Gd1 O16 V4 Yb3 in C222 | DFT-r2SCAN | E_form -3.12 eV per atom
Cl8 Cu1 Mn3 in C2/m | r2SCAN+U+rVV10 | E_form -1.39 eV per atom
Al2 Ba1 Zn3 in Cmcm | DFT-r2SCAN | E_form -0.25 eV per atom
Y4CuGe8 in Pmm2 | DFT-r2SCAN | E_form -0.64 eV per atom
Fe2 Hf3 Pd1 in P4/mmm | DFT-r2SCAN | E_form -0.32 eV per atom
C15H24CrN3 in R3 | r2SCAN+rVV10 | E_form 0.05 eV per atom
H1 Rb1 Sn1 in P21/m | r2SCAN+rVV10 | E_form -0.28 eV per atom
Hg(ClO4)2·6H2O in P-3m1 | r2SCAN+rVV10 | E_form -0.69 eV per atom
Ge2 Rh1 Tb1 in Immm | DFT-r2SCAN | E_form -0.91 eV per atom
Mo4 Nb1 Sc1 in F-43m | DFT-r2SCAN | E_form -0.01 eV per atom
C14H14CdN4S2 in P21/c | r2SCAN+rVV10 | E_form -0.05 eV per atom
Ba1 Ni1 Pu2 S4 in Cmcm | DFT-r2SCAN | E_form -1.95 eV per atom
Au4 Ba3 Mg2 Sr2 in P-3m1 | r2SCAN+rVV10 | E_form -0.53 eV per atom
As2 Bi1 La6 Te3 in C2/m | r2SCAN+rVV10 | E_form -1.79 eV per atom
Ce1 La2 P3 in P-3m1 | r2SCAN+rVV10 | E_form -1.79 eV per atom
Co2 Fe8 Ga1 in C2/m | DFT-r2SCAN | E_form -0.09 eV per atom
As1 Na4 Sb3 Se8 in R-3m | r2SCAN+rVV10 | E_form -0.68 eV per atom
Rb2U3NbO12 in C2/m | r2SCAN+U | E_form -3.06 eV per atom
La5Si3N in I4/mcm | DFT-r2SCAN | E_form -0.91 eV per atom
Cl6 Cs2 Hg1 Pt1 in I4/mmm | r2SCAN+rVV10 | E_form -1.44 eV per atom
K2 Li2 O4 Pb1 in C2/m | DFT-r2SCAN | E_form -1.60 eV per atom
Cs3 Na1 Np3 S8 in R-3m | r2SCAN+rVV10 | E_form -1.74 eV per atom
Au1 C1 Nb2 in R-3m | DFT-r2SCAN | E_form -0.47 eV per atom
Ga4 Ir2 Sr3 in C2/m | DFT-r2SCAN | E_form -0.55 eV per atom